DFT results

* potassium tantalum nitride (KTaN2) [P4/nmm]: r²SCAN net magnetic moment 0.00 μB per atom